Cl on O's site in amorphous InGaZnO4 (cooled at 3 K/ps), at an O site originally bonded to Zn at 1.99 Å, In at 2.03 Å, In at 2.05 Å; HISS (remark: a learned potential made the glass; not checked against measurements; one site in one model); reaction energy of filling the O vacancy (negative if favourable) (from ½Cl2, charge 0 when empty and +1 when filled, Fermi level at the conduction band minimum): -1.45 eV; reaction energy of filling the O vacancy (negative if favourable) (from ½Cl2, charge +2 when empty and +1 when filled, Fermi level at the conduction band minimum): -2.91 eV